TiZr<sub>3</sub>O<sub>8</sub> in P2<sub>1</sub> / r2SCAN+rVV10 / change of the mean refractive index with pressure 9.61 10⁻³ per GPa / largest stress-optic coefficient 17.9 per TPa / largest acousto-optic figure of merit for longitudinal sound 17.15 10⁻¹⁵ s³/kg / largest Brillouin figure n⁷p²/ρv 1073 10⁻⁹ m² s/kg